DFT results

With RPBE-D3//r²SCAN+rVV10, we obtain for InMe3 adsorbed on bare monoclinic ZrO2(-111) (coverage 0.75 per nm², intact) (remark: not checked against measurements) an adsorption energy E_ads (negative = exothermic) of -1.05 eV.
With r2SCAN, we obtain for ruthenium monoaluminide in Pm-3m (under equibiaxial tensile strain in the (111) plane, relaxed along the normal) (remark: run without spin, though a magnetic state lies lower at the highest stress; past the first instability in r2SCAN) a perpendicular strain ε_⊥ at an in-plane biaxial strain of 22% of -6.9 % and a perpendicular strain ε_⊥ at an in-plane biaxial strain of 24% of -7.3 %.
With RPBE//rev-vdW-DF2, we obtain for Ru(cyclo[C(CH2)CHCHCHCH])(MeCp) adsorbed on Ru(0001) (remark: the same calculation in rev-vdW-DF2 missed its lab check) a formation energy referenced to solid Ru and gas-phase CH4 and H2 of 14.32 eV.
With HSE06 + one-dimensional multiphonon theory, we obtain for Br at the O position in sapphire (aluminium oxide) (spin-polarized, total moment 1 μB at charge state +2 and 0 μB at charge state +1, not the lowest-energy structure but a metastable one at charge state +2) (remark: one charge is never the lowest (negative U); such values missed their lab check badly, and real capture can be far faster) a hole capture cross section by direct multiphonon emission at room temperature for the defect in charge state +1 of 4.8e-20 cm², a hole capture cross section by direct multiphonon emission at 150 K for the defect in charge state +1 of 3.9e-22 cm², a hole capture cross section by direct multiphonon emission at 450 K for the defect in charge state +1 of 5.2e-19 cm², a direct multiphonon rate coefficient for hole capture at room temperature into the defect with initial charge q = +1 of 3.8e-13 cm³/s and an apparent activation energy E_σ for hole capture at charge +1, from the cross-section near 300 K of 0.17 eV.
Calculations on Si-doped Σ3 (111)[1-10] symmetric tilt grain boundary in bcc Mo (Γ = 1/0.69 atoms/nm²) with RPBE (remark: only its sign in r2SCAN was checked against measurements) yield a Rice-Wang change in cleavage work per impurity atom (negative when embrittling), impurity left in place on cleavage of 0.20 eV.
With binary-encounter-Bethe (BEB) theory on Hartree-Fock orbitals with an ωB97M-V threshold, we obtain for gaseous ReMe3 (name: trimethylrhenium) (remark: not checked against measurements; Hartree-Fock's electronic state may differ from DFT's) a 8 eV total electron ionisation (EI) cross-section of 0.231 Å², a 10 eV total electron ionisation (EI) cross-section of 0.670 Å², a 12 eV total electron ionisation (EI) cross-section of 1.38 Å², a 15 eV total electron ionisation (EI) cross-section of 2.95 Å², a 20 eV total electron ionisation (EI) cross-section of 6.55 Å² and a 30 eV total electron ionisation (EI) cross-section of 11.2 Å².
Calculations on wurtzite Al0.83Sc0.17N with 8.33% In on the cation sublattice (zero external stress, random alloy modelled by one Al36Sc8In4N48 SQS) with r²SCAN+rVV10 (remark: this method missed its lab check) yield an optical dielectric constant normal to the c-axis of 4.78 and an ε_∞ parallel to c of 5.00.
Calculations on the gas-phase reaction SnCl2(thf) → SnCl2 + THF (thf: tetrahydrofuran) with ωB97M(2)//PBE0-D3(BJ) (remark: not checked against measurements) yield a BDE_298 of 86.0 kJ/mol.
Calculations on the β polymorph of Ga2O3 (C2/m) with 9.5×10²⁰ tin atoms per cm³ in place of 2.5% of its gallium atoms (neutral dopant in a periodic supercell, site coordinated by 6 O, undoped r2SCAN lattice parameters, without SOC) with HSE06 on r²SCAN geometries (remark: not checked against measurements) yield an E_F − E_C (rigid-band approximation, undoped host at the same electron concentration) of 1.044 eV and a rigid-band density of states at the Fermi level of the undoped host at the same electron concentration of 1.7e+21 per eV per cm³.
Calculations on gaseous SiH(SiH3)2 (name: hydridobis(silyl)silicon) with PBE0-D3(BJ)//ωB97X-D3(BJ) yield a first adiabatic ionization energy of 7.46 eV.
With transition-state theory on r²SCAN+rVV10, we obtain for the reaction RuCpEt(CO)2 → Ru(C5H5)(CO)2* + Et* (RuCpEt(CO)2 = dicarbonyl(cyclopentadienyl)(ethyl)ruthenium) on a-HfO2 with a surface OH coverage of 6.7 per nm² (surface cell area 1.19 nm², p = 10 Pa) (remark: this method missed its lab check on sticking probabilities; a lower path may exist; a structure isn't fully relaxed; one patch of a glass that a learned potential made; the saddle may be that of another motion; with estimated vibrations) a log10 of the pre-exponential factor for the reaction from the adsorbed state in s⁻¹ at 250 °C of 12.4 and a log10 of the first-order rate constant for reaction of the adsorbed species, in s⁻¹, at 250 °C of -11.2.
Calculations on polar orthorhombic (Pca21) HfO2 with La on 6.25% of the cation sites and Ta on 6.25% of the cation sites (stress-free, one quasi-random Hf28La2Ta2O64 cell) with r2SCAN (remark: not checked against measurements) yield an ε_∞ (mean) of 4.76.
With r2SCAN, we obtain for Ge at the Ga position neighboring Li at the Ga position in wurtzite gallium(III) nitride (charge -1, Cs symmetry, atom: the defect's Li, with 4 N as neighbours) an Einstein frequency along the stiffest axis (all other atoms fixed) of 489 cm-1, a ν̃_E (intermediate-stiffness axis, all other atoms fixed) of 475 cm-1 and a single-atom vibrational frequency in the softest direction with all other atoms frozen of 448 cm-1.
Calculations on the reaction O-Ru(C5H5)* + N2H4 → O-Ru(NHNH2)* + CpH (co-reactant's ligand exchange; following O-H* + RuCp2 → O-Ru(C5H5)* + CpH; the grafted Ru is bonded to one O and one OH of the surface) on silanol-terminated SiO2(101) in the α-cristobalite structure, α_OH = 4.9 OH/nm² (single silanols only) (1.63 nm² surface cell) with transition-state theory on rev-vdW-DF2//r²SCAN+rVV10 (remark: r2SCAN+rVV10 missed its lab check on barriers; a spin crossing wasn't calculated; the products lie above the transition state) yield a log10 of the gas-surface reaction rate in s⁻¹ per free site at a reactant gas pressure of 1 Torr and 400 °C of 4.7, a log₁₀ of the first-order rate constant for reaction from the adsorbed state, in s⁻¹, at 100 °C of -0.2, a log₁₀ of the first-order rate constant for reaction from the adsorbed state, in s⁻¹, at 200 °C of 2.7, a log₁₀ of the first-order rate constant for reaction from the adsorbed state, in s⁻¹, at 300 °C of 4.6 and a log₁₀ of the first-order rate constant for reaction from the adsorbed state, in s⁻¹, at 400 °C of 5.9.
Calculations on a gain peak (mostly the bend of NH bonded to two Si; the lower in wavenumber of 2 such) in the infrared difference spectrum (after less before, reacting groups only, field normal to the surface, 20 cm-1 line width) of the step N-H* + SiMe2(NMe2)2 → N-SiMe(NMe2)2* + CH4 on β-Si3N4(0001) with 6.0 NH2 and 6.0 NH per nm² (1.5 nm² cell) with r²SCAN+rVV10 (remark: not checked against measurements; the product may have lower forms) yield an IR band strength gained per cell, quoted for a single line with the same peak height of 79 km/mol.
Calculations on NH3 adsorbate on Si(111) with a complete Si–OH termination layer (0.87 intact molecules per nm²) with RPBE-D3//r²SCAN+rVV10 (remark: not checked against measurements; an idealized termination) yield an adsorption energy E_ads (negative = exothermic) of -0.69 eV.
Calculations on the (10-10) surface of vanadium disilicide in P6_222 (outer planes as cut: Si2/V/Si2/Si at depths of 0.0/0.6/1.3/1.9 Å) with rev-vdW-DF2 (remark: not checked against measurements) yield a vacuum work function of 4.90 eV. In the lab, VSi2 (P6222) shows a work function of 3.2 eV (298 K).
Calculations on a stack of 5 WSe2 monolayers arranged as AbA BcB AbA BaB AbA (site order: bottom to top, uppercase = anion) with LDA (remark: not checked against measurements) yield an energy of the valence band top measured from the vacuum level above of -5.046 eV and a conduction band minimum relative to the top vacuum level of -4.100 eV.
With ωB97X-D3(BJ), we obtain for gaseous MoOCl⁻ (triplet, anion of: chlorooxomolybdenum) (remark: a ground state's spin is unsure) a harmonic frequency 1 of 3 (lowest to highest) of 125 cm-1, a harmonic frequency 2 of 3 (lowest to highest) of 341 cm-1 and a harmonic frequency 3 of 3 (lowest to highest) of 990 cm-1.
With scalar-relativistic MP2, we obtain for an isolated pair of neutral Ti and Ir atoms (lowest electronic state found, head-on collision, by centre-of-mass energy) (remark: not checked against measurements; lacks spin-orbit coupling, which matters here; far from CCSD(T), as second order isn't enough) a minimum interatomic separation R_min in a collision at 1 eV of 1.478 Å, a minimum interatomic separation R_min in a collision at 3 eV of 1.450 Å, a minimum interatomic separation R_min in a collision at 10 eV of 1.375 Å and a minimum interatomic separation R_min in a collision at 30 eV of 1.247 Å.
With transition-state theory on RPBE with PBEsol's prefactor, we obtain for an isolated W adatom at the B-type step (triangular microfacet) on Rh(111) (remark: the same calculation in r2SCAN+rVV10 missed its lab check on barriers; the adatom is metastable, as it's lower once it enters or rearranges the surface) a step-edge diffusion hop rate per path along the lower side of the step at 25 °C of 88000 s⁻¹, a step-edge diffusion hop rate per path along the lower side of the step at 100 °C of 2.6e+06 s⁻¹, a step-edge diffusion hop rate per path along the lower side of the step at 250 °C of 1.2e+08 s⁻¹ and a step-edge diffusion hop rate per path along the lower side of the step at 400 °C of 1e+09 s⁻¹.
With r²SCAN+rVV10, we obtain for a neutral O atom on N's site in clean GaN(10-10), strained by −3.0% in its plane (1.24 nm² cell) (remark: the reference has a trapped carrier, so it depends on that one's depth) a mean O–host bond length with O in the top atomic layer of 1.88 Å, a mean length of the O atom's bonds to the host (in the fourth atomic layer) of 1.98 Å and an average O–host bond length for O in the sixth atomic layer of 2.00 Å.
Calculations on the gas-phase oxygen transfer Ru(tmm)(CO)2 + N2O → RuO(tmm)(CO)2 + N2 (tmm: trimethylenemethane) with ωB97X-D3(BJ) yield a Hirshfeld charge of Ru in the first reactant of 0.34 e, a reacting N-O bond distance in reactant 2 of 1.18 Å, a Mayer bond order of the second reactant's reacting nitrogen–oxygen bond of 1.74 and a N Hirshfeld charge (reaction site, second reactant) of 0.22 e.
Calculations on tetrakis(dimethylamido)hafnium adsorbed on a full inhibitor layer of HCOOH (bound by HCOOH → CHO2* + ½ H2; 6.7 per nm²), less one molecule per cell, on pristine Cu(111) (1.48 nm² supercell) with transition-state theory on rev-vdW-DF2//r²SCAN+rVV10 (remark: not checked against measurements; the inhibitors move aside, over an unknown barrier; with estimated vibrations) yield an Arrhenius parameter E_a of molecular desorption at 250 °C of 1.25 eV, a log10 of the molecular desorption rate constant in s⁻¹ at 150 °C of 7.4, a log10 of the molecular desorption rate constant in s⁻¹ at 250 °C of 10.3 and a log10 of the molecular desorption rate constant in s⁻¹ at 350 °C of 12.2.